First-principles data

Mg<sub>6</sub>SnO<sub>8</sub> (Fm-3m, No. 225) | HSE06 | computed smallest direct gap: 5.612 eV
Sc<sub>4</sub>N<sub>2</sub>Te<sub>3</sub> (Pnma, No. 62), +3% [100] uniaxial strain | HSE06 | computed smallest direct gap: 1.679 eV | total energy per atom referenced to zero strain: 5.498 meV per atom | uniaxial stress (+ tensile, − compressive): 2.563 GPa
Cd3Zn2Se3Te2 (Cm), -2.25% uniaxial strain along [100], other dimensions held | GW (G₀W₀@PBEsol) | computed smallest direct gap: 1.271 eV
PbZnSe<sub>2</sub> (I-42d, No. 122) | r²SCAN+rVV10 | computed smallest direct gap: 1.391 eV
Sn<sub>3</sub>NO<sub>4</sub>F<sub>3</sub> (R3, No. 146) | HSE06 | computed smallest direct gap: 2.957 eV
BaAg<sub>2</sub>SiTeS<sub>2</sub>Se (P1, No. 1) | LDA | computed smallest direct gap: 0.711 eV
MgGeAl<sub>2</sub>In<sub>2</sub>S<sub>8</sub> (Cm, No. 8) | MS-B86bl | computed smallest direct gap: 1.635 eV
Na<sub>4</sub>HgP<sub>2</sub> (R-3m, No. 166) | HSE06@PBE | computed smallest direct gap: 1.804 eV